Computed values

- ordered Mg$_{0.5}$Zn$_{0.5}$Ga$_{1.5}$Al$_{0.5}$O$_4$ (space group R3m, no. 160): PBEsol+D3(BJ) (remark: doubtful: it includes the strain energy of another functional's geometry) alloy formation enthalpy from the R-3m parent compounds Zn$_2$Ga$_3$AlO$_8$ and Mg$_2$Ga$_3$AlO$_8$ -1.553 meV per atom